With LDA, we obtain for Pu2Ir3Rh3B4 (space group P6/mmm) a density of states within about 0.4 eV of the Fermi level of 1.129 states/eV per atom, a spin polarisation near the Fermi level of 74.80 % and a largest spin moment on one atom of 4.792 μB. With PBEsol, we obtain for a (101)-oriented Fe5Co4Pd surface (space group P4/m) (10.4 Å thick film) a calculated band gap of 0.00 eV. Calculations on In6P2AsSb3 (space group Pm) with HSE06 yield a calculated widest gap near the Fermi level of 0.248 eV and a calculated gap between filled and empty levels of 0.248 eV. With HISS, we obtain for a nanosheet of GaGeSe (space group R-3m) (1-layer slab) an ionization potential of 5.60 eV. Calculations on vanadium replacing Au in δ-AuSn (space group P63/mmc) (1 in every 16 substituted) with r²SCAN+rVV10 (remark: doubtful: it includes the strain energy of another functional's geometry) yield a substitution energy of 0.62 eV. With PBEsol, we obtain for TaV2Ru (space group F-43m) a bulk modulus of 242 GPa. With r2SCAN, we obtain for Mo substituting for W in WTi2VC4 (space group P-1) (1 in 4) a lattice constant a of 3.026 Å, a lattice constant b of 5.235 Å, a lattice constant c of 5.273 Å, a mean distance from the doped site to its 6 nearest neighbours of 2.160 Å and a change in volume per atom of -0.021 %. With HSE06, we obtain for a neutral H interstitial in CdIn2GeO6 (space group R3) (40-atom cell) a calculated widest gap near the Fermi level of 2.409 eV and a calculated gap between filled and empty levels of 0.000 eV.